Calculated properties

Crystal & Space group & Method & Result \\
\hline
La5NiRe3O16 & P-1 & r2SCAN+U & calculated energy band gap 0.4 eV \\
K3Li2RuF9 & P-3m1, no. 164 & r²SCAN & site-averaged Ru spin moment (incl. induced contributions) 2 μ_B \\
BaGaB4O8(OH)·H2O & C2/c, no. 15 & HSE & calculated energy band gap 7.0 eV \\
RbLi6BiO6 & R-3m, no. 166 & r²SCAN & electron density-of-states effective mass 0.53 m_e; effective density of states for electrons at T = 300 K 9.6e+18 cm⁻³; spacing of the two lowest CBs 4.55 eV; hole effective mass 1.7 m_e; hole density-of-states effective mass 4.3 m_e; effective density of states at the valence band edge at 300 K 2.3e+20 cm⁻³ \\
C16H14BrNO2 & P21, no. 4 & r2SCAN+rVV10 & distance to the convex hull 251 meV per atom; E_coh 5.04 eV atom⁻¹; mass density 1.61 g/cc \\
FeNi14Ru & Amm2 & r²SCAN & Fe 3d partial density of states at the Fermi level per eV per Fe atom 0.46; Ni 3d partial density of states at the Fermi level per eV per Ni atom 0.99; Ru 4d partial density of states at the Fermi level per eV per Ru atom 0.84 \\
HgGa2Se3S & P1, no. 1 & r2SCAN+rVV10 & electron band mass 0.17 m_e \\
MgAuZn2 & Cmcm, no. 63 & r²SCAN & real part of the dielectric constant at a wavelength of 633 nm -20; imaginary relative permittivity (2nk) at 633 nm 18 \\